oxygen vacancy close to the interface between amorphous Al2O3 and (-201) β-Ga2O3, β-Ga2O3, d = 3.3 Å from interface 1 by r²SCAN (remark: one site in one model; shallow levels aren't counted) -> favoured charge state q at EF = E_VBM of β-Ga2O3 2 e, lowest-formation-energy charge state, EF at CBM of β-Ga2O3 0.00 e